Computed values

With r²SCAN+rVV10, we obtain for SbS [I41/a] a mass density of 3.53 g/cc and a cohesive energy of the solid of 3.14 eV per atom.
With PBEsol, we obtain for Pd5AuSn2 [P4/mmm] a mass density of 12.51 g/cc, a signed distance to the hull of all other phases (positive above) of 15 meV per atom and a total density of states (TDOS) at EF of 0.34 per eV per atom.